Simulation summary

Task: estimate the r2SCAN ΔSCF on r2SCAN+rVV10 geometries result for a Mg atom (in C5H5Mg; bonded to 5 C, and to 2 Ni of the surface) of reacted MgCp2 (split into C5H5Mg (on Ni) and C5H5 (on Ni and Si)) on pristine NiSi(010) in the Pnma setting with b as the smallest lattice parameter (adsorbed at an areal density of 0.89/nm²) (remark: not checked against measurements; the thin slab distorts; the surface is metastable, as it has a lower form; other products may be lower).
Answer: core-level Mg 2p3/2 binding-energy shift (relative to Mg bonded to 10 C in gaseous MgCp2, after adding the adsorbate-free surface's work function) -1.81 eV, initial-state part of the Mg 2p3/2 shift (relative to Mg bonded to 10 C in gaseous MgCp2, after adding the adsorbate-free surface's work function) 0.68 eV and final-state (screening) part of the Mg 2p3/2 shift (relative to Mg bonded to 10 C in gaseous MgCp2, after adding the adsorbate-free surface's work function) -2.49 eV

Q: What does r2SCAN ΔSCF on r2SCAN+rVV10 geometries give for a surface Mg atom (bonded to 3 F and 3 O; 1.0 Å below the surface's top heavy atom; one of 12 alike) of fluorinated MgO(111), with 13.1 bridging F per nm² (remark: its lab check passed, but had no case like this)?
A: The Mg 2p3/2 core-level shift with respect to the substrate line is 0.75 eV, the initial-state contribution to the Mg 2p3/2 core-level shift relative to the substrate peak is 0.31 eV and the Mg 2p3/2 final-state shift vs. the substrate line is 0.44 eV.

Q: What does HSE06 ΔSCF on r2SCAN+rVV10 geometries give for a Mg atom (bonded to 6 C, and to 2 N of the surface) of intact adsorbed MgCp2 on a-Si<sub>3</sub>N<sub>4</sub> with 4.3 NH<sub>2</sub> sites and 4.3 NH sites per nm² of surface (adsorbed at an areal density of 0.86/nm²) (remark: not checked against measurements; one small patch, and a learned potential made the glass; the surface is metastable, as it has a lower form; partly dissociated, with a bond stretched by over 18%)?
A: The core-level Mg 2p3/2 binding-energy shift (relative to Mg bonded to 10 C in gaseous MgCp2) is -2.39 eV.

Task: estimate the HSE06 ΔSCF on r2SCAN+rVV10 geometries result for a Mg atom (in H2MgN; bonded to N, and to 2 O of the surface) of the adsorbed product of the step O-Mg(C5H5)* + NH3 → O-Mg(NH2)* + CpH (earlier: MgCp2 binds at O-H and loses Cp as CpH) on (101) face of alpha-cristobalite SiO<sub>2</sub> carrying 4.9 hydroxyls per square nanometre as single silanols (adsorbed at an areal density of 0.61/nm²) (remark: not checked against measurements; the product may have lower forms).
Answer: core-level Mg 2p3/2 binding-energy shift (relative to Mg bonded to 10 C in gaseous MgCp2) -0.16 eV